[rev-vdW-DF2//r²SCAN+rVV10] 2×2-reconstructed GaN(0001) surface with N adatoms and H coverage, neutral Si atom on Ga's site, in-plane supercell area 1.05 nm² (remark: r2SCAN+rVV10 missed its lab check; the polar slab has an unscreened field): segregation energy from the fifth atomic layer to the top atomic layer (a covered site) (negative if favourable) = -0.29 eV, segregation energy from the fifth atomic layer to the top atomic layer (a site that bears an adatom) (negative if favourable) = 0.38 eV, segregation energy from the fifth to the third atomic layer (negative if favorable) = -0.31 eV
[HSE06-D3(BJ)//r²SCAN+rVV10] H-covered AlN(0001)-2×2 with N adatoms, neutral Ga atom on Al's site, A_cell = 1.00 nm² (remark: r2SCAN+rVV10 missed its lab check): segregation energy from the fifth atomic layer to the top atomic layer (a covered site) (negative if favourable) = -0.38 eV, segregation energy from the fifth atomic layer to the top atomic layer (a site that bears an adatom) (negative if favourable) = -0.20 eV, segregation energy from the fifth atomic layer to the third atomic layer (negative if favourable) = -0.23 eV